Formula & Case & Theory & Remark & NQCC C_Q for Ga-71 [MHz] \\
\hline
amorphous indium gallium oxide with an atomic In:Ga ratio of 1:5 & Ga atom (bonded to 5 O; 3.14 Å from the defect) at an O vacancy (charge +2; the missing O was bonded to 1 In and 2 Ga; nearest metals Ga at 2.4 Å, Ga at 2.6 Å, In at 2.6 Å, In at 3.0 Å and Ga at 3.1 Å) & LAK on r2SCAN geometries & such values missed their lab check; a learned potential made the glass; includes a lasting rearrangement of the glass & -8.8 \\